DFT results

Cs2WO4 (C2/m) | r2SCAN meta-GGA | r2SCAN band gap without spin-orbit coupling 5.38 eV
tetragonal AgAuGa₂Se₄ (No. 82) | r2SCAN meta-GGA | r2SCAN band gap without spin-orbit coupling 0.28 eV
triclinic Ba(OH)Cl·4H₂O (No. 2) | r2SCAN meta-GGA | r2SCAN band gap without spin-orbit coupling 5.33 eV
triclinic AuS₂Cl₂ (No. 2) | r2SCAN meta-GGA | r2SCAN band gap without spin-orbit coupling 0.96 eV
Li2CaSiSe4 (I-42m) | r2SCAN meta-GGA | r2SCAN band gap without spin-orbit coupling 2.27 eV
anti-Ruddlesden–Popper Ca4As2O (I4/mmm) | r2SCAN meta-GGA | r2SCAN band gap without spin-orbit coupling 1.58 eV
trigonal TlPaTeO₆ (No. 163) | r2SCAN meta-GGA | r2SCAN band gap without spin-orbit coupling 2.60 eV
triclinic C₂₄H₂₂O₁₂P₄Rb₂ (No. 2) | r2SCAN meta-GGA | r2SCAN band gap without spin-orbit coupling 3.23 eV